Calculated properties

At the r2SCAN+rVV10 level, a C<sub>24</sub>H<sub>22</sub>Na<sub>2</sub>O<sub>12</sub>P<sub>4</sub>(010) slab (space group P-1, No. 2) (terminated by O (out of CO) over H, from the bulk band edges) shows an electron affinity of 3.70 eV.

At the r2SCAN level, a Ge<sub>7</sub>P<sub>12</sub>Sr(11-20) slab (space group R-3, No. 148) (terminated by P over P and SrGe, from the bulk band edges) shows an electron affinity of 3.84 eV.

According to r2SCAN, the (001) surface plane of zinc manganese oxide (Zn<sub>3</sub>Mn<sub>3</sub>O<sub>8</sub>) (space group C2/m, No. 12) (terminated by Mn over Zn, from the bulk band edges) has an electron affinity of 2.37 eV.

At the r2SCAN level, the (21-30) surface plane of sodium calcium indium phosphide (Na<sub>3</sub>Ca<sub>3</sub>InP<sub>4</sub>) (space group P6<sub>3</sub>mc, No. 186) (terminated by Na (out of NaCa) over Ca, Na (out of NaInP), P, P, NaCa, P, InP (out of NaInP), Ca (out of NaCa) and NaCa, from the bulk band edges) shows an electron affinity of 1.33 eV.

According to HSE06, the (110) surface plane of sodium cadmium vanadium oxide (NaCdVO<sub>4</sub>) (space group Cmcm, No. 63) (terminated by half a layer of Cd over O, from the bulk band edges) has an electron affinity of 2.46 eV.

At the HSE06 level, a C<sub>10</sub>H<sub>18</sub>O<sub>4</sub>Sn<sub>2</sub>(011) slab (space group P-1, No. 2) (terminated by 2 H over H (out of H<sub>2</sub>C<sub>2</sub>O), C (out of H<sub>2</sub>C<sub>2</sub>), C (out of H<sub>2</sub>C), half a layer of H, SnH<sub>2</sub>, half a layer of H, H, 2 H (out of H<sub>2</sub>C), H<sub>2</sub>C (out of H<sub>2</sub>C<sub>2</sub>), HC<sub>2</sub>O (out of H<sub>2</sub>C<sub>2</sub>O), H and HO, from the bulk band edges) shows an electron affinity of 1.06 eV.

According to r2SCAN+U, the (10-10) surface plane of zinc cobalt oxide (Zn<sub>4</sub>CoO<sub>5</sub>) (space group P3m1, No. 156) (terminated by Zn<sub>3</sub>Co<sub>2</sub>O<sub>5</sub> over Zn<sub>5</sub>O<sub>5</sub>, from the bulk band edges) has an electron affinity of 4.72 eV.

According to HSE06, the (100) surface of Fe2Se3S (space group Pm) (ending in Se over Fe, from the bulk band edges) has an electron affinity of 4.25 eV.

At the HSE06 level, a CaO<sub>6</sub>SiTe(11-22) slab (space group P312, No. 149) (terminated by O over O, from the bulk band edges) shows an electron affinity of 3.45 eV.

At the r2SCAN+rVV10 level, a C<sub>20</sub>H<sub>44</sub>Li<sub>2</sub>N<sub>4</sub>(10-1) slab (space group P-1, No. 2) (terminated by H (out of C<sub>2</sub>H<sub>3</sub>) over H, H, CH, H, H, C<sub>2</sub>H<sub>2</sub> (out of C<sub>2</sub>H<sub>3</sub>) and H, from the bulk band edges) shows an electron affinity of 0.24 eV.

At the r2SCAN+U level, a double perovskite CoMnO<sub>6</sub>Y<sub>2</sub>(10-1) slab (terminated by O over O and O, from the bulk band edges) shows an electron affinity of 3.86 eV.

At the r2SCAN level, the (111) surface plane of strontium calcium fluoride (SrCa<sub>3</sub>F<sub>8</sub>) (space group Pm-3m, No. 221) (terminated by 4 F over SrCa<sub>3</sub>, from the bulk band edges) shows an electron affinity of 0.68 eV.

In the lab, Ge (diamond, Fd-3m) shows an electron affinity of 4 eV (300 K). According to HSE06, a germanium(110) slab (terminated by Ge over Ge, from the bulk band edges) has an electron affinity of 4.03 eV.

At the HSE06 level, the (100) surface of BiZn2VO6 (space group P-1) (ending in O over O and O, from the bulk band edges) shows an electron affinity of 3.08 eV.

According to HSE06, the (101) surface plane of calcium aluminum nitride (Ca<sub>3</sub>Al<sub>2</sub>N<sub>4</sub>) (space group C2/c, No. 15) (terminated by Al over N, from the bulk band edges) has an electron affinity of -0.20 eV.

According to HSE06, a N<sub>12</sub>P<sub>6</sub>TeZn<sub>4</sub>(211) slab (space group I-43m, No. 217) (terminated by half a layer of N over N, from the bulk band edges) has an electron affinity of 1.49 eV.

According to r2SCAN+rVV10, an Ag<sub>2</sub>In<sub>2</sub>S<sub>3</sub>Te(20-1) slab (space group C2, No. 5) (terminated by Ag over S, from the bulk band edges) has an electron affinity of 4.95 eV.

At the r2SCAN level, a strontium azide(011) slab (space group Fddd, No. 70) (terminated by N over N, N and Sr, from the bulk band edges) shows an electron affinity of 2.56 eV.

According to r2SCAN+U, an α-nickel molybdate(001) slab (terminated by 2 O over Ni, 2 O (out of 3 O) and 2 Mo, from the bulk band edges) has an electron affinity of 4.34 eV.

According to r2SCAN, the (110) surface of CaSiP2 (space group I-42d) (ending in P over CaSi, from the bulk band edges) has an electron affinity of 2.62 eV.

At the HSE06 level, the (001) surface of MgGaVO4 (space group Imma) (ending in 2 O over 2 Mg, from the bulk band edges) shows an electron affinity of 2.79 eV.

According to r2SCAN+rVV10, the (101) surface plane of cadmium zinc tin arsenide (CdZnSn<sub>2</sub>As<sub>4</sub>) (space group I-4, No. 82) (terminated by half a layer of As over Zn, As and Sn, from the bulk band edges) has an electron affinity of 4.61 eV.

According to HSE06, a cotunnite-type barium bromide chloride(101) slab (terminated by Br over Ba, from the bulk band edges) has an electron affinity of 2.18 eV.

At the r2SCAN+U level, a double perovskite barium manganese tungstate(100) slab (terminated by half a layer of Ba over O, from the bulk band edges) shows an electron affinity of 0.54 eV.